Computed values

amorphous Al2O3 with 7.2 OH per nm², reaction O-H* + Mo(NtBu)2(NMe2)2 → O-Mo(NtBu)2(NMe2)* + HNMe2 (Mo(NtBu)2(NMe2)2 = bis(tert-butylimido)bis(dimethylamido)molybdenum) at a full inhibitor layer of aniline (bound by aniline + OH* → C6H6N* + H2O; 4.5 per nm²), less one molecule per cell,, 1.11 nm² cell / rev-vdW-DF2//r2SCAN+rVV10 (remark: not checked against measurements; from a constrained structure, not a true saddle; one patch of a glass that a learned potential made; the slab has a lower form) / ETS − E(separated reactants): 5.56 eV / inhibitor-induced shift in transition-state energy (inhibited minus uninhibited surface, each at its best site): 6.45 eV
a-HfO2 (6.7 OH/nm²), reaction Ru(PhEt)(Et-chd) → Ru(PhEt)* + Et-chd (Ru(PhEt)(Et-chd) = (1-ethyl-1,4-cyclohexadiene)(ethylbenzene)ruthenium), simulation cell cross-section 1.19 nm² / optB88-vdW//r2SCAN+rVV10 (remark: r2SCAN+rVV10 missed its lab check on barriers; a higher saddle may lie on the way; a lower path may exist; a structure isn't fully relaxed; one patch of a glass that a learned potential made; the saddle may be that of another motion) / ETS − E(separated reactants): 0.93 eV
bare tungsten(110), reaction Mo(MeCp)(CO)2(NO) → O* + C8H7MoNO2* (Mo(MeCp)(CO)2(NO) = dicarbonyl(methylcyclopentadienyl)(nitrosyl)molybdenum) at a full inhibitor layer of butanethiol (bound by BuSH → C4H9* + S* + ½ H2; 2.7 per nm²), simulation cell cross-section 1.48 nm² / r2SCAN+rVV10 (remark: not checked against measurements; its electronic state is in doubt; the inhibitors move aside, over an unknown barrier; the top may be a constrained point on the way into the layer) / ETS − E(separated reactants): 0.22 eV
amorphous SiO2 with 4.1 OH per nm², reaction O-H* + MoOCl4 → O-MoOCl3* + HCl at a full inhibitor layer of ethanol (bound by EtOH + OH* → C2H5O* + H2O; 3.4 per nm²), less one molecule per cell,, 1.45 nm² cell / r2SCAN+rVV10 (remark: not checked against measurements; an unconfirmed saddle; one patch of a glass that a learned potential made; the slab has a lower form) / ETS − E(separated reactants): -0.17 eV / transition-state energy relative to the adsorbed state: 0.83 eV / inhibitor-induced shift in transition-state energy (inhibited minus uninhibited surface, each at its best site): 0.27 eV
bare Ru(0001), reaction Ru(EtCp)(dmpd) → C14H19Ru* + H* (by C-H scission; Ru(EtCp)(dmpd) = (2,4-dimethylpentadienyl)(ethylcyclopentadienyl)ruthenium) at a full inhibitor layer of trimethoxy(propyl)silane (bound by Si(nPr)(OMe)3 → SiC6H15O3* + ½ H2; 1.9 per nm²), 1.57 nm² cell / optB88-vdW//r2SCAN+rVV10 (remark: not checked against measurements; an unconfirmed saddle) / ETS − E(separated reactants): 1.10 eV / transition-state energy relative to the adsorbed state: 2.02 eV / inhibitor-induced shift in transition-state energy (inhibited minus uninhibited surface, each at its best site): 2.15 eV
a-Si3N4 with an areal density of 4.3 per nm² for NH2 and 4.3 per nm² for NH, reaction [CHO2]* + Mo(CO)6 → [CHO2]Mo(CO)5* + CO at a full inhibitor layer of HCOOH (bound by HCOOH + NH2* → CHO2* + NH3; 4.3 per nm²), less one molecule per cell,, simulation cell cross-section 1.16 nm² / HSE06-D3(BJ)//r2SCAN+rVV10 (remark: not checked against measurements; its edge-sharing tetrahedra may be unusually reactive; one patch of a glass that a learned potential made; the slab has a lower form) / ETS − E(separated reactants): 0.61 eV / transition-state energy relative to the adsorbed state: 1.30 eV / ΔEr for forming the adsorbed products from the non-interacting reactants: -0.04 eV / ΔE_rxn (separated reactants → separated products): 0.21 eV
clean TiN(100) surface, reaction [C4H7O]* + RuCp2 → C5H5* + [C4H7O]Ru(C5H5)* (RuCp2 = bis(cyclopentadienyl)ruthenium) at a full inhibitor layer of butanal (bound by butanal → C4H7O* + ½ H2; 5.6 per nm²), simulation cell cross-section 1.78 nm² / r2SCAN+rVV10 (remark: not checked against measurements; from a constrained structure, not a true saddle) / ETS − E(separated reactants): 5.17 eV / transition-state energy relative to the adsorbed state: 5.80 eV